Nitrogen incorporated on the selenium sublattice (N_{Se}) in RuBiSe (P2_1/c, no. 14) (in the growth regime where the defect forms most readily) was studied in r2SCAN with HSE06 band edges, where its ΔEf(q = +3) with the Fermi energy at the VBM equals 3.26 eV, its ΔEf(q = +2) with the Fermi energy at the VBM equals 3.06 eV, its ΔEf(q = +1) with the Fermi energy at the VBM equals 2.98 eV, its ΔEf(q = 0) with the Fermi energy at the VBM equals 3.56 eV and its ΔEf(q = -1) with the Fermi energy at the VBM equals 4.21 eV. A complex of calcium incorporated on the hafnium sublattice and titanium incorporated on the hafnium sublattice (Ca_{Hf}–Ti_{Hf}) in monoclinic HfO2 (P2_1/c, no. 14) was studied in hybrid DFT (HSE06), where its association energy (Fermi energy at mid-gap, positive = bound) equals 0.35 eV and its association energy (Fermi energy at the conduction band edge, positive = bound) equals -0.69 eV. The (0001) surface of Al9Ni3Y (R32, no. 155) (terminated by Y2Al3 over 3 Al) was studied in DFT (r2SCAN), where its work function Φ equals 4.02 eV. Within r2SCAN with HSE06 band edges, iodine incorporated on the selenium sublattice (I_{Se}) in SnPtSe (Pca2_1, no. 29) (in the growth regime where the defect forms most readily) (remark: further charges may be stable) is found to have a ΔEf(q = +1) with the Fermi energy at the VBM of 1.07 eV and a ΔEf(q = 0) with the Fermi energy at the VBM of 1.71 eV. Within hybrid DFT (HSE06), the (11-20) surface of In2Mg3Se6 (R3, no. 146) (terminated by Se (out of Mg2Se2) over Mg (out of MgSe) and In2Se3, from the bulk band edges) is found to have an ionization potential of 6.29 eV. Within r2SCAN+rVV10, the (011) surface of C8H4ClN2OTl (P2_1/c, no. 14) (terminated by N (out of ON) over a half layer of C, TlCl, O, O (out of ON) and C) is found to have an unoccupied surface-state position below the conduction band edge of 0.20 eV and a direction-averaged surface stress (tensile positive) of 0.0 N/m. Within DFT (r2SCAN), the (10-10) surface of CuPdBa6 (P-31c, no. 163) (terminated by a half layer of Ba4Pd2 over Ba4Cu) is found to have a surface energy per unit area of 0.43 J/m². Within r2SCAN+rVV10 with HSE06 band edges, a hydrogen interstitial (H_{i}) in 2H-SnS2 (in the growth regime where the defect forms most readily) (remark: further charges may be stable) is found to have a ΔEf(q = +1) with the Fermi energy at the VBM of -0.52 eV. The (001) surface of Zn2CaSrF8 (I-4, no. 82) (terminated by 2 F over SrZn, from the bulk band edges) was studied in DFT (r2SCAN), where its ionization potential equals 8.66 eV. Within hybrid DFT (HSE06), N on O's site in Hf2ON2 (I4/mmm) is found to have a (0/1−) level relative to the valence band maximum of 0.98 eV and a (0/1−) level's depth below the conduction band minimum of 2.04 eV. The (110) surface of Ni8N (Fm-3m) (ending in half a plane of Ni over Ni4N) was studied in DFT (r2SCAN), where its work function Φ equals 4.50 eV. A complex of a carbon substitutional and a fluorine interstitial (C_{Ge}–F_{i}) in Ge was studied in DFT (r2SCAN), where its metastable (1+/0) level relative to the valence band maximum equals 0.41 eV. Within r2SCAN+rVV10, the (100) surface of Cd2HgTe2Se (Cmc2_1, no. 36) (terminated by Te over Cd, from the bulk band edges) is found to have an ionization potential of 5.36 eV. Nitrogen incorporated on the sulfur sublattice (N_{S}) in Sn2PaK3S6 (C2/m, no. 12) (4i site at (0.26, 0, 0.71), under the growth conditions most favorable for the defect) was studied in r2SCAN+rVV10 with HSE06 band edges, where its ΔEf(q = +1) with the Fermi energy at the VBM equals 3.06 eV, its ΔEf(q = 0) with the Fermi energy at the VBM equals 2.50 eV and its ΔEf(q = -1) with the Fermi energy at the VBM equals 2.52 eV. RhNb2Se6 (C2/m, no. 12) was studied in r2SCAN+rVV10, where its bulk interlayer spacing equals 6.26 angstrom and its d_min (interlayer, atom to atom) equals 3.49 angstrom. Interstitial Li in SrSeO3 (P21/m) was studied in r2SCAN with HSE06 band edges (remark: further charges may be stable), where its emission FWHM at 300 K for hole capture in charge state 0 equals 0.77 eV. C migration by the interstitial mechanism in AlAs (zinc-blende, charge -2) was studied in RPA+ on r2SCAN's orbitals, where its barrier to long-range migration in 3D equals 0.98 eV. The (21-1) surface of Pd5Se (C2/m, no. 12) (terminated by Pd over Pd3Se) was studied in DFT (r2SCAN), where its surface energy per unit area equals 0.85 J/m². A random alloy of Ag0.75Cu2.25PS4 (Pmn21) was studied in DFT (r2SCAN), where its atomic volume equals 18.1 Å³/atom. Within r2SCAN+rVV10, a random alloy of Hg0.933Ru0.067S (F-43m) is found to have a heat of mixing of 40.6 meV/atom, an interaction parameter of mixing Ω_mix of 1.305 eV per shared site, a spin magnetisation per atom of 0.02 Bohr magnetons per atom, a mass density of 7.48 g/cm3 and an excess volume relative to Vegard's law of 0.5 %. Nitrogen incorporated on the oxygen sublattice (N_{O}) in Ti6Li2O13 (C2/m, no. 12) (4i site at (0.3, 0, 0.57), under the growth conditions most favorable for the defect) was studied in r2SCAN with HSE06 band edges (remark: further charges may be stable), where its ΔEf(q = +3) with the Fermi energy at the VBM equals -2.85 eV, its ΔEf(q = +2) with the Fermi energy at the VBM equals -1.02 eV, its ΔEf(q = +1) with the Fermi energy at the VBM equals 0.86 eV, its ΔEf(q = 0) with the Fermi energy at the VBM equals 2.74 eV and its ΔEf(q = -1) with the Fermi energy at the VBM equals 4.38 eV. Within DFT (r2SCAN), Ga2BiS4 (P4/nnc, no. 126) is found to have a shortest Ga–S bond length of 2.29 angstrom and a shortest Bi–S bond length of 2.85 angstrom. Within r2SCAN with HSE06 band edges, the yttrium vacancy (V_{Y}) in ScYO3 (Ibca, no. 73) (on the 8d position, fractional coordinates 0.25, 0.03, 0) (remark: further charges may be stable) is found to have a number of unpaired electrons in the +2 charge state of 1, a number of unpaired electrons in the +1 charge state of 0.00, a number of unpaired electrons in the 0 charge state of 1, a number of unpaired electrons in the -2 charge state of 1 and a number of unpaired electrons in the -3 charge state of 0.00. Within hybrid DFT (HSE06), the (10-10) surface of PdAs2O6 (P-31m) (ending in 2 O over As, from the bulk band edges) is found to have an ionization potential of 10.52 eV. The fluorine vacancy (V_{F}) in MoErO4F (P2_1/c, no. 14) was studied in r2SCAN with HSE06 band edges (remark: further charges may be stable), where its 0–0 transition energy for hole capture starting from charge state 0 equals 4.05 eV, its Franck-Condon shift dFC for capture of a hole by a center of charge 0 equals 1.18 eV, its mean phonon energy Eph for capture of a hole by the 0 charge state equals 79 meV, its lower limit of the Huang-Rhys parameter for hole capture at q = 0 equals 15.0, its classical barrier for nonradiative hole capture in charge state 0 equals 1.74 eV and its photoluminescence peak energy for radiative recombination of a valence-band hole with the defect in charge state 0 equals 2.87 eV. Within DFT (r2SCAN), a dilute Cr solute in YB6 (Pm-3m) (remark: it replaces Y) is found to have a solution energy at the solubility limit of 1.84 eV, a volume difference relative to the pure host of 3.0 Å³ per solute atom and a solute magnetic moment of 3.7 Bohr magnetons. Within DFT (r2SCAN), the (010) surface of TaYbSr2O6 (P2_1/c, no. 14) (terminated by O over O and SrO) is found to have a surface relaxation Δz of the outer O atoms (relative to the slab center, outward positive) of -0.36 angstrom. Within DFT (r2SCAN), ZrTe3O8 (Ia-3, no. 206) is found to have a shortest Te–O bond length of 1.87 angstrom and a shortest Zr–O bond length of 2.08 angstrom. Within r2SCAN with HSE06 band edges, nitrogen incorporated on the arsenic sublattice (N_{As}) in ZnAs2 (P4_32_12, no. 96) (Wyckoff site 8b, x = 0.0, y = 0.98, z = 0.87, growth conditions minimizing the defect formation energy) (remark: further charges may be stable) is found to have a defect formation energy at mid-gap of 2.41 eV. A hydrogen interstitial (H_{i}) in ZrP2S6 (P4_2/m, no. 84) was studied in DD-RSH-CAM, where its (1+/1−) level relative to the valence band maximum equals 2.19 eV and its (1+/1−) level's depth below the conduction band minimum equals 0.85 eV. Within DFT (r2SCAN), interstitial indium (In_{i}) diffusion in ZnSe (3+ charge state) is found to have an E_mig for 3D diffusion of 1.70 eV. A sulfur-on-fluorine antisite defect (S_{F}) in AgSrSF (P4/nmm, no. 129) was studied in r2SCAN with HSE06 band edges (remark: further charges may be stable; The perfect crystal gains by a distortion that a defect or a carrier set off in another calculation, so it is probably unstable at 0 K, and these numbers are for the undistorted form), where its (1+/1−) level relative to the valence band maximum equals 0.93 eV and its (1+/1−) level's depth below the conduction band minimum equals 1.39 eV.